Crystal; Space group; Method; Result
Co3(P2O7)2; P-1; r2SCAN+U; "elastic stiffness C44 32.8 GPa; elastic stiffness C55 43.9 GPa; elastic stiffness C66 44.7 GPa; elastic stiffness C14 -16.3 GPa; elastic stiffness C15 -24.6 GPa; elastic stiffness C16 -40.3 GPa"
Ba2InSn2; C2/m; r2SCAN; elastic stiffness C46 -2.6 GPa
C20H20Cu5N6O14; P-1; r2SCAN+rVV10; "elastic stiffness C44 7.9 GPa; elastic stiffness C55 12.8 GPa; elastic stiffness C66 22.6 GPa; elastic stiffness C14 -0.7 GPa; elastic stiffness C15 5.0 GPa; elastic stiffness C16 18.9 GPa"
MoMn2; P63/mmc; r2SCAN; "elastic stiffness C11 235 GPa; elastic stiffness C12 9.6 GPa; elastic stiffness C13 45.4 GPa; elastic stiffness C33 301 GPa; elastic stiffness C44 88.9 GPa"
FeSeBr7; Pc; r2SCAN+U+rVV10; "elastic stiffness C44 6.5 GPa; elastic stiffness C55 3.5 GPa; elastic stiffness C66 3.7 GPa; elastic stiffness C15 -0.6 GPa; elastic stiffness C25 0.6 GPa; elastic stiffness C35 -0.6 GPa"
V2CoRh; P4/mmm; r2SCAN; "elastic stiffness C11 267 GPa; elastic stiffness C12 187 GPa; elastic stiffness C13 190 GPa; elastic stiffness C33 351 GPa; elastic stiffness C44 117 GPa; elastic stiffness C66 103 GPa"
LuMoO4Cl; P-1; r2SCAN; "elastic stiffness C45 7.4 GPa; elastic stiffness C46 1.8 GPa; elastic stiffness C56 -9.2 GPa"
Sm8CoGa3; P63mc; r2SCAN; "elastic stiffness C11 82.1 GPa; elastic stiffness C12 48.8 GPa; elastic stiffness C13 38.9 GPa; elastic stiffness C33 57.4 GPa; elastic stiffness C44 37.0 GPa"